Simulation summary

| crystal | symmetry | theory | result |
|---|---|---|---|
| tetragonal NbTiO₄ | I-4m2, #119 | r2SCAN+U | electrons per atom (filled shells, Ti 3d) 2.0; band centre from the Fermi level (filled shells, Ti 3d) -4.55 eV; electrons per atom (filled shells, Nb 4d) 2.6; band centre from the Fermi level (filled shells, Nb 4d) -6.68 eV; electrons per atom (filled shells, O 2p) 4.9; band centre from the Fermi level (filled shells, O 2p) -5.63 eV |
| cubic Al₃K₄Si₃O₁₂ | P-43n, #218 | r²SCAN | electrons per atom (filled shells, O 2p) 5.2; band centre from the valence band top (filled shells, O 2p) -6.49 eV |
| PuSnBr5 | P-1 | r2SCAN+rVV10 | electrons per atom (filled shells, Br 4p) 5.3; band centre from the valence band top (filled shells, Br 4p) -2.52 eV |
| Ag9O2F14 | P1 | r2SCAN+rVV10 | electrons per atom (filled shells, Ag 4d) 9.3; band centre from the valence band top (filled shells, Ag 4d) -2.71 eV; electrons per atom (filled shells, O 2p) 4.9; band centre from the valence band top (filled shells, O 2p) -3.81 eV; electrons per atom (filled shells, F 2p) 5.6; band centre from the valence band top (filled shells, F 2p) -3.75 eV |
| monoclinic NiAs₂O | C2/m, #12 | r²SCAN | electrons per atom (filled shells, Ni 3d) 8.3; band centre from the Fermi level (filled shells, Ni 3d) -2.75 eV; electrons per atom (filled shells, As 4s) 1.7; band centre from the Fermi level (filled shells, As 4s) -11.22 eV; electrons per atom (filled shells, As 4p) 3.1; band centre from the Fermi level (filled shells, As 4p) -3.72 eV |
| orthorhombic Pt₃Co | Imm2, #44 | r²SCAN | electrons per atom (filled shells, Co 3d) 7.6; band centre from the Fermi level (filled shells, Co 3d) -2.89 eV; electrons per atom (filled shells, Pt 5d) 9.0; band centre from the Fermi level (filled shells, Pt 5d) -3.60 eV |
| trigonal U₂AgBa₃S₉ | P3m1, #156 | r2SCAN+rVV10 | electrons per atom (filled shells, Ag 4d) 9.7; band centre from the valence band top (filled shells, Ag 4d) -3.49 eV; electrons per atom (filled shells, Ba 5p) 6.0; band centre from the valence band top (filled shells, Ba 5p) -13.27 eV; electrons per atom (filled shells, U 6d) 3.0; electrons per atom (filled shells, U 5f) 2.9 |
| cubic Mg₄Ag₃F₁₂ | Im-3, #204 | r²SCAN | electrons per atom (filled shells, Ag 4d) 9.7 |
| tetragonal RuMnO₄ | I4₁md, #109 | r2SCAN+U | electrons per atom (filled shells, Mn 3d) 4.8; band centre from the valence band top (filled shells, Mn 3d) -5.21 eV; electrons per atom (filled shells, Ru 4d) 5.8; band centre from the valence band top (filled shells, Ru 4d) -3.74 eV; electrons per atom (filled shells, O 2p) 4.9; band centre from the valence band top (filled shells, O 2p) -4.64 eV |
| BiMgF6 | R-3 | r²SCAN | electrons per atom (filled shells, Bi 6s) 1.5; band centre from the valence band top (filled shells, Bi 6s) -7.84 eV; electrons per atom (filled shells, Bi 6p) 0.9; band centre from the valence band top (filled shells, Bi 6p) -4.93 eV; electrons per atom (filled shells, F 2p) 5.7; band centre from the valence band top (filled shells, F 2p) -3.25 eV |
| tetragonal In₆AmCe | P4/mmm, #123 | r²SCAN | electrons per atom (filled shells, Ce 5d) 2.6; band centre from the Fermi level (filled shells, Ce 5d) -2.09 eV; electrons per atom (filled shells, Ce 4f) 1.1; band centre from the Fermi level (filled shells, Ce 4f) -0.40 eV; electrons per atom (filled shells, Am 6d) 2.5; band centre from the Fermi level (filled shells, Am 6d) -2.63 eV |
| rhombohedral GaNiBa₂ | R3m, #160 | r2SCAN+rVV10 | electrons per atom (filled shells, Ga 4p) 2.9; band centre from the Fermi level (filled shells, Ga 4p) -1.81 eV |
| triclinic PdCuS₄ | P-1, #2 | r2SCAN+rVV10 | electrons per atom (filled shells, Cu 3d) 9.6; band centre from the Fermi level (filled shells, Cu 3d) -2.95 eV; electrons per atom (filled shells, Pd 4d) 8.9; band centre from the Fermi level (filled shells, Pd 4d) -3.40 eV; electrons per atom (filled shells, S 3p) 4.3; band centre from the Fermi level (filled shells, S 3p) -4.63 eV |
| hexagonal SnAuCe | P6₃/mmc, #194 | r²SCAN | electrons per atom (filled shells, Sn 5s) 1.4; band centre from the Fermi level (filled shells, Sn 5s) -7.80 eV; electrons per atom (filled shells, Sn 5p) 3.1; band centre from the Fermi level (filled shells, Sn 5p) -2.48 eV |
| tetragonal SnRhRuHf | I-4m2, #119 | r²SCAN | electrons per atom (filled shells, Hf 5d) 2.9; band centre from the Fermi level (filled shells, Hf 5d) -3.28 eV; electrons per atom (filled shells, Ru 4d) 7.5; band centre from the Fermi level (filled shells, Ru 4d) -2.51 eV; electrons per atom (filled shells, Rh 4d) 8.4; band centre from the Fermi level (filled shells, Rh 4d) -3.21 eV |
| Li4FeN2 | P-1 | r²SCAN | electrons per atom (filled shells, Fe 3d) 6.4; band centre from the valence band top (filled shells, Fe 3d) -2.85 eV; electrons per atom (filled shells, N 2p) 4.7; band centre from the valence band top (filled shells, N 2p) -2.48 eV |
| orthorhombic LaBa₃O₄ | Pmn2₁, #31 | r²SCAN | electrons per atom (filled shells, Ba 5p) 5.9; band centre from the valence band top (filled shells, Ba 5p) -13.78 eV; electrons per atom (filled shells, La 5d) 1.3; band centre from the valence band top (filled shells, La 5d) -4.23 eV; electrons per atom (filled shells, La 4f) 0.2; band centre from the valence band top (filled shells, La 4f) -3.77 eV |
| rhombohedral NiLa₂Si | R3m, #160 | r²SCAN | electrons per atom (filled shells, Si 3p) 3.0; band centre from the Fermi level (filled shells, Si 3p) -2.49 eV |
| rhombohedral Pu₃URb₄S₈ | R-3m, #166 | r2SCAN+rVV10 | electrons per atom (filled shells, Rb 4p) 6.0; band centre from the valence band top (filled shells, Rb 4p) -12.13 eV; electrons per atom (filled shells, U 6d) 2.0; electrons per atom (filled shells, U 5f) 3.1; band centre from the valence band top (filled shells, U 5f) -0.50 eV; electrons per atom (filled shells, Pu 6d) 2.0 |
| CeHg3 | P63/mmc | r²SCAN | electrons per atom (filled shells, Ce 5d) 2.7; band centre from the Fermi level (filled shells, Ce 5d) -2.19 eV; electrons per atom (filled shells, Ce 4f) 1.2; band centre from the Fermi level (filled shells, Ce 4f) -0.50 eV; electrons per atom (filled shells, Hg 5d) 9.9; band centre from the Fermi level (filled shells, Hg 5d) -7.57 eV |
| orthorhombic UCoCsS₃ | Cmcm, #63 | r2SCAN+rVV10 | electrons per atom (filled shells, Cs 5p) 6.0; band centre from the Fermi level (filled shells, Cs 5p) -9.35 eV; electrons per atom (filled shells, Co 3d) 7.6; band centre from the Fermi level (filled shells, Co 3d) -2.53 eV; electrons per atom (filled shells, U 6d) 2.5; electrons per atom (filled shells, U 5f) 3.0 |
| monoclinic MoS₂Cl₃ | P2₁/c, #14 | r2SCAN+U+rVV10 | electrons per atom (filled shells, Mo 4d) 4.7; electrons per atom (filled shells, S 3p) 3.9; electrons per atom (filled shells, Cl 3p) 5.4; band centre from the valence band top (filled shells, Cl 3p) -2.06 eV |
| rhombohedral Rb₆OCl₃ | R-3c, #167 | r2SCAN+rVV10 | electrons per atom (filled shells, Rb 4p) 5.9; band centre from the valence band top (filled shells, Rb 4p) -12.76 eV; electrons per atom (filled shells, O 2p) 5.4; band centre from the valence band top (filled shells, O 2p) -1.60 eV; electrons per atom (filled shells, Cl 3p) 5.7; band centre from the valence band top (filled shells, Cl 3p) -5.16 eV |
| LaY2Bi2 | P4/mbm | r2SCAN+rVV10 | electrons per atom (filled shells, La 5d) 2.4; band centre from the Fermi level (filled shells, La 5d) -1.68 eV; electrons per atom (filled shells, La 4f) 0.1; band centre from the Fermi level (filled shells, La 4f) -1.50 eV; electrons per atom (filled shells, Y 4d) 2.0; band centre from the Fermi level (filled shells, Y 4d) -2.07 eV |